Calculated properties

crystal, space group, functional, result
Rb2Zn3P4O14, P21, DFT-r2SCAN, mean Bader charge (Rb) 0.91 e; mean Bader charge (Zn) 1.42 e; mean Bader charge (P) 3.88 e; mean Bader charge (O) -1.54 e
CdBa2As2, Cmc21, r2SCAN+rVV10, distance to the next valence band 0.11 eV
Sn2Pd9La, P4/mmm, DFT-r2SCAN, states at the Fermi level per eV per atom of its element (La 5d) 0.22; states at the Fermi level per eV per atom of its element (La 4f) 0.029; states at the Fermi level per eV per atom of its element (Pd 4d) 0.097; states at the Fermi level per eV per atom of its element (Sn 5s) 0.020; states at the Fermi level per eV per atom of its element (Sn 5p) 0.23
ZnTmCsTe3, Cmcm, r2SCAN+rVV10, mean electron mass 0.49 m_e
Cs6SI2Cl2, C2/m, r2SCAN + spin-orbit coupling, valence spin splitting 0.00 meV; valence spin splitting coefficient α 0.00 eV Å; conduction spin splitting 0.00 meV; conduction spin splitting coefficient α 0.00 eV Å
Co4La5, C2/m, DFT-r2SCAN, states at the Fermi level per eV per atom of its element (La 5d) 0.74; states at the Fermi level per eV per atom of its element (La 4f) 0.069; states at the Fermi level per eV per atom of its element (Co 3d) 0.44
Cs2BaIn2Br6, C2/m, r2SCAN+rVV10, "electrons per atom (filled shells, Cs 5p) 6.0; band centre from the valence band top (filled shells, Cs 5p) -7.83 eV; electrons per atom (filled shells, Ba 5p) 6.0; band centre from the valence band top (filled shells, Ba 5p) -12.41 eV; electrons per atom (filled shells, In 5s) 1.7; band centre from the valence band top (filled shells, In 5s) -2.80 eV"
Cu4ZrHf2Si4, Immm, DFT-r2SCAN, states at the Fermi level per eV per atom of its element (Hf 5d) 0.95; states at the Fermi level per eV per atom of its element (Zr 4d) 1.05; states at the Fermi level per eV per atom of its element (Cu 3d) 0.096; states at the Fermi level per eV per atom of its element (Si 3p) 0.13
SnHgRb2Br6, R-3, r2SCAN+rVV10 shifted to the HSE06 gap, refractive index at 589 nm (across c) 1.53; refractive index at 589 nm (along c) 1.63
Ga2Rh3La2, Cmcm, DFT-r2SCAN, reflectance (450 nm) 52 %; reflectance (550 nm) 54 %; reflectance (633 nm) 57 %; reflectance (650 nm) 58 %
Mn2RhIr9, P4/mmm, DFT-r2SCAN, energy of formation -0.16 eV/atom
Ba3AuIn3Ge2, P-62m, DFT-r2SCAN, calculated band gap 0.00 eV
ULiNaSe3, C2/m, DFT-r2SCAN, nearest neighbours (Li–Se) 2.78 Å; nearest neighbours (U–Se) 2.82 Å; nearest neighbours (Na–Se) 2.99 Å
AuSb2As2, C2/m, r2SCAN+rVV10, field gradient Vzz (Sb) -2.62 ×10²¹ V/m²; field gradient's asymmetry (Sb) 0.89; quadrupole coupling size (Sb) 34.5 MHz; highest NQR line (Sb) 9.28 MHz; field gradient Vzz (As) 4.46 ×10²¹ V/m²; field gradient's asymmetry (As) 0.11
Ru2ZnBa3O9, P-3m1, DFT-r2SCAN, volume 13.1 Å³/atom
Rb2NaVF6, R-3m, r2SCAN+U, field gradient Vzz (F) 5.76 ×10²¹ V/m²; field gradient's asymmetry (F) 0.35